4H-SiC (space group P63mc), O on C's site next to S on C's site, 4H polytype, charge 0, C1 symmetry, atom: the defect's O, with 2 Si as neighbours; DFT (r2SCAN) (remark: the structure may be metastable in r2SCAN); angle between two O–Si bonds at the central oxygen atom: 142 °
gas-phase reaction Sc(Me-amd)3 → Sc(CH3NC(CH3)NCH2)(Me-amd)2 + H, Me-amd: N,N'-dimethylacetamidinate; a collision-limit estimate on PBE0-D3(BJ) with Lindemann falloff (remark: not checked against measurements); upper bound on the rate constant as log10(k/s⁻¹), 300 °C, 100 Pa N2: -14.0
tantalum adatom on iridium (100); transition-state theory on PBEsol with r2SCAN+rVV10's prefactor (remark: the same calculation in r2SCAN+rVV10 missed its lab check on barriers; the prefactor is assumed, and may be tenfold off); adatom-surface atom exchange rate per path at 25 °C: 2.2e-12 s⁻¹; adatom-surface atom exchange rate per path at 100 °C: 1.5e-07 s⁻¹; adatom-surface atom exchange rate per path at 250 °C: 0.046 s⁻¹; adatom-surface atom exchange rate per path at 400 °C: 52 s⁻¹
Ru at the Rh(111)/TaN(0001) coincidence interface with N-terminated WC-type TaN, most stable site, one solute atom per 1.00 nm², matched at 16:13 surface cells, rotated by 13.9°, TaN strained by 1.5% and 1.5%; DFT (r2SCAN) (remark: an idealized interface, with no sites tried inside the TaN); distance from the Ru solute to the nearest Rh atom: 2.64 Å; net Bader charge of the Ru solute: 0.28 e; on-site moment of the Ru solute by Hirshfeld population analysis: 0.00 Bohr magnetons; volume of the Voronoi polyhedron around the Ru solute: 13.4 Å3
zinc-blende GaAs, N substituting for As complexed with S substituting for As, charge +1, Cs symmetry, local vibrational mode: the 2nd highest of 3; HSE06 at r2SCAN's lattice (remark: the cell may be too small); harmonic wavenumber for a supercell of 64 lattice sites with single-k-point sampling: 463 cm⁻¹
gas-phase dissociative ionization e⁻ + MoCpMe(CO) → MoMe(CO) + Cp⁺ + 2 e⁻; CCSD(T)//ωB97X-D3(BJ) (remark: not checked against measurements; a large triples correction; a ground state's spin is unsure); reaction threshold energy from thermochemistry at 0 K: 12.47 eV
adsorbate-free Cu(110), surface Cu atom (bonded to 7 Cu, and to Cl and Mo of the adsorbate; level with the adsorbate-free surface's top heavy atom) beside the adsorbed product of the step MoO2Cl2 → MoO2Cl* + Cl*, coverage 0.93 per nm²; r2SCAN ΔSCF on r2SCAN+rVV10 geometries (remark: its lab check passed, but had no case like this; not fully relaxed in its magnetic state; the product may have lower forms); EB(Cu 2p3/2) (EF = 0, calibrated to one experimental line): 932.74 eV; XPS chemical shift of Cu 2p3/2 from the substrate component: -0.06 eV; initial-state contribution to the substrate-referenced copper 2p3/2 binding-energy shift: -0.09 eV; final-state (screening) contribution to the Cu 2p3/2 binding energy shift from the substrate line: 0.03 eV
a-Si3N4 with coverages of 4.3 nm⁻² for F and 4.3 nm⁻² for NH, etch step (*N)2(*NH)SiF + COF2(g) → (*N)2SiF2 + *NH(COF) (COF2 breaking the Si-N back bond (to *NH)), at the Si that starts bonded to F at 1.59, N at 1.69, N at 1.80 and N at 1.84 Å, whose 1.69 Å bond breaks, 1.16 nm² cell; r2SCAN+rVV10 (remark: not checked against measurements; one patch of a glass that a learned potential made; one site of one small amorphous model; the surface is metastable, as it has a lower form); binding energy of the reactant to the surface (negative if bound): -0.43 eV
single Ni atom adsorbed at an A-type, square-microfaceted step of Pd(111); DFT-PBEsol; first-neighbor distance to Pd at the foot of the step: 2.41 Å; AIM atomic charge at the step's foot: 0.28 e; magnitude of the Hirshfeld spin moment at the step's foot: 1.05 Bohr magnetons
α-cristobalite SiO2(101) with a single-silanol density of 4.9 nm⁻², band of the torsion of OH bonded to Hf (one mode per cell) at the reacting site after the step Hf-O-H* + TiCl4 → Hf-O-TiCl3* + HCl (earlier: HfCl4 binds at O-H and loses Cl as HCl, then H2O replaces the grafted group's Cl with OH, releasing HCl (three times)), 1.6 nm² cell; DFT-PBEsol (remark: not checked against measurements; the product may have lower forms; less sure, as it couples to atoms that were held); infrared intensity per cell for polarization perpendicular to the surface: 11 km/mol
amorphous oxide with a metal composition of In:Ga:Zn = 1:1:4, O atom (bonded to 1 In, 1 Ga and 2 Zn; 3.67 Å from the defect) at an O vacancy holding one H (charge +1; as H on metal; the missing O was bonded to 1 Ga and 2 Zn; nearest metals Ga at 1.8 Å, Zn at 2.1 Å, Zn at 2.8 Å, Zn at 3.2 Å and Zn at 3.3 Å); HSE06 on r2SCAN geometries (remark: such values missed their lab check; a learned potential made the glass); ¹⁷O C_Q: 3.07 MHz
reaction Ta(CH3O)5(g) + Si2H6(g) → Ta(CH3O)4(SiH3)(g) + SiH3OCH3(g); transition-state theory with Eckart tunneling on ωB97M-V//ωB97X-D3(BJ) (remark: not checked against measurements); base-10 logarithm of the limiting high-pressure rate constant k∞ in cm³ molecule⁻¹ s⁻¹ at 100 °C: -27.1; base-10 logarithm of the limiting high-pressure rate constant k∞ in cm³ molecule⁻¹ s⁻¹ at 200 °C: -24.7; base-10 logarithm of the limiting high-pressure rate constant k∞ in cm³ molecule⁻¹ s⁻¹ at 300 °C: -23.1; base-10 logarithm of the limiting high-pressure rate constant k∞ in cm³ molecule⁻¹ s⁻¹ at 400 °C: -22.0
the second transition state in the aqueous cleavage of the Si-H bond of SiH(SiH3)(OH)-H (a cluster model of silicon) by OH⁻, 3 further explicit waters, etchant at 1 mol/L, associative path; at this point: Si-H breaks; ωB97M-V/SMD//B3LYP-D4; Wiberg bond order (WBO) of the silicon–hydrogen bond to the leaving group: 0.23; intrinsic atomic orbital (IAO) charge on the Si center: 1.14 e; leaving-hydrogen IAO charge: -0.43 e
bare Al(111) substrate, ordered monolayer of the thiol C4H10S (R-SH → RS* + ½ H2, R = butyl), 3.63 molecules per nm², 1 per cell; BEEF-vdW on rev-vdW-DF2 geometries (remark: this kind of calculation missed its lab check; such changes were mostly too negative; a thicker slab binds a little more weakly); work function shift relative to the uncoated surface: -0.78 eV
amorphous oxide with a metal composition of In:Ga:Zn = 2:1:3, O atom (bonded to 2 In, 1 Ga and 1 Zn at 1.84 to 2.29 Å), defect-free, quenched sample 5; HSE06 on r2SCAN geometries (remark: such values missed their lab check; a learned potential made the glass); ¹⁷O C_Q: -2.37 MHz
Au (space group Fm-3m), Nb on Au's site next to a vacancy of Au, in the lowest form on its migration path; DFT (r2SCAN) (remark: the same calculation in PBEsol missed its lab check); minimum principal component of the elastic dipole tensor (positive = expansive): -7.2 eV; middle principal value of the elastic dipole tensor Pij (positive = expands the crystal): -6.8 eV; largest principal value of the elastic dipole tensor (positive for lattice expansion): -6.8 eV
reaction SiH3CH3* → CH3* + SiH3* on Si-terminated MnP-type RhSi(011) (axes b < a < c) precovered with 4.4 CH2CHCH2 per nm², 1.58 nm² cell; harmonic transition-state theory on RPBE//rev-vdW-DF2 (remark: the barrier may be too high, as the path starts above the reactants' lowest state; the layer rearranges into a higher form than its reference, and a lower one may exist; the reactant is unbound in this method, so this means little); log10 k_fwd (s⁻¹) at 200 °C: -51.4; log10 k_fwd (s⁻¹) at 300 °C: -40.5; log10 k_fwd (s⁻¹) at 400 °C: -32.9
fourth transition state in the aqueous cleavage of the Si-O bond of Si(OSiH3)2(O⁻)-OSiH3 (a cluster model of SiO2 in an alkali) by acid hydrolysis with H3O⁺, 3 further explicit waters, etchant at 1 mol/L, associative path; at this point: Si-O breaks; B3LYP-D4/C-PCM; Si–O_LG distance (LG: leaving group): 2.306 Å; magnitude of the imaginary vibrational frequency: 122 cm⁻¹
ZrB2 (space group P6/mmm), Cl trapped at a vacancy of Zr, Cl next to 4 B and 2 Zr, including the vacancy's formation, Cl taken from HCl with release of H2, removed Zr referred to the pure element; RPBE on rescaled r2SCAN geometries (remark: not checked against measurements); E_sol (no ZPE): 9.94 eV; E_sol incl. r2SCAN ZPE: 9.95 eV
cubic ordered Mg0.75Cd0.25Te (space group P-43m, No. 215), interstitial Ta atom, an ordered alloy; hybrid DFT (HSE06) (remark: a lower state may be missing; this method missed its lab check on levels); ZPL energy for hole capture by the +1 charge state: 1.84 eV; Franck-Condon shift dFC for capture of a hole by a center of charge +1: 0.42 eV; avg. phonon energy (h⁺ capture at q = +1): 18 meV; lower bound to the Huang-Rhys S factor for hole capture at a centre in charge state +1: 22.6; classical energy barrier for hole capture by multiphonon emission at charge +1: 1.21 eV; PL band maximum ħω_max for radiative capture of a VBM hole in charge state +1: 1.42 eV
the aqueous equilibrium [Ba(C2H6O7P2)(H2O)7] ⇌ [Ba(C2H5O7P2)(H2O)6]⁻ + H2O + H⁺, ligand, in any protonation state: 1-hydroxyethane-1,1-diphosphonate; PBE0-D3(BJ)/SMD//B3LYP-D4 with no outer waters and a literature proton hydration energy (remark: the same calculation in ωB97M-V/SMD missed its lab check; the method's mean absolute error on like measurements is 4.1 log units); pKa value at 25 °C: 9.9
amorphous Ga-Zn oxide (Ga:Zn = 2:1), Zn atom (with a share of the trapped electrons; neighbours O at 1.94, 1.96 and 2.25 Å; nearest metal Zn at 2.42 Å; 1.64 Å from the defect) at an O vacancy (charge 0; the missing O was bonded to 2 Ga and 2 Zn; nearest metals Zn at 1.6 Å, Zn at 1.6 Å, Ga at 1.9 Å, Ga at 2.5 Å and Ga at 3.5 Å); HSE06 ΔSCF on r2SCAN geometries (remark: not checked against measurements; a learned potential made the glass); Zn 2p chemical shift in binding energy, referenced to the average of all Zn sites in the defect-free film: 0.30 eV
hexagonal La2O3 (space group P-3m1, No. 164), Ge substituting for La, net spin 0 μB at charge -1 and 1 μB at charge -2; DFT (r2SCAN) (remark: one charge is never the lowest (negative U); one vibration describes it poorly; the host also self-traps holes; such values missed their lab check); free-to-bound emission linewidth at 0 K (hole capture in charge state -2): 0.41 eV
near-interfacial V_O defect containing 2 added H atoms, a-Al2O3 on a-SiO2, 5.2 Å into the amorphous Al2O3 from interface 1; hybrid DFT (HSE06) (remark: one site in one model; a nearby site is lower; a lower state of another sort isn't counted; includes a wider rearrangement of the stack; a lower structure may be missing; not checked against measurements); passivation energy with respect to molecular H2 for EF at midgap of amorphous Al2O3 (exothermic < 0): -1.37 eV